| Formula | Symmetry | Functional | Remark | E_mix (ref. Rh3PtAl4 and Ir3PtAl4, both Pmmm) [meV per atom] |
|---|---|---|---|---|
| Ir3Rh3Pt2Al8 | Fmm2 | r²SCAN+SOC | doubtful: it includes the strain energy of another functional's geometry | 1.196 |